crystal; symmetry; system; method; work function [eV]
hexagonal Re3N (rhenium nitride); P-6m2, No. 187; (11-20) surface, film thickness 8.4 Å; DFT-LDA; 5.05